Computed values

Calculations on Hf$_2$TiSnSe$_8$ in C2/m with r2SCAN (remark: doubtful: it includes the strain energy of another functional's geometry) yield an enthalpy of mixing ΔH$_{mix}$ from the P-3m1 end members HfSnSe$_4$ and HfTiSe$_4$ of 24.33 meV/atom.